Computed values

r2SCAN run on Ba2H3I (10-10) (space group P-3m1), terminated by half a plane of HI over BaH finished: outer atoms move out from slab middle (H) = -0.51 Å, outer atoms move out from slab middle (I) = -0.02 Å
r2SCAN run on TiNbC2 (10-11) (space group R-3m), terminated by half a plane of Nb over C finished: outer atoms move out from slab middle (Nb) = -0.15 Å